Computed values

1. Ta at the coincidence boundary between Ru (0001) and TiN (001), most stable site, one solute atom per 1.01 nm², matched at 16:11 surface cells, rotated by 4.3°, TiN strained by 3.1% and -0.2%: r2SCAN (remark: an idealized interface, with no sites tried inside the TiN) shortest Ta-N distance from the solute 2.15 Å, shortest Ta-Ru distance from the solute 2.68 Å, shortest Ta-Ti distance from the solute 2.92 Å, Bader charge of the Ta solute 1.43 e, Voronoi volume of the Ta solute 14.2 Å³